Simulation summary

orthorhombic strontium titanium niobium boride (Sr2TiNbB8) (space group Immm, No. 71)
functional: TM
remark: doubtful: it includes the strain energy of another functional's geometry
ΔE_mix vs. P6/mmm SrNbB4 and P6/mmm SrTiB4: -2.410 meV/atom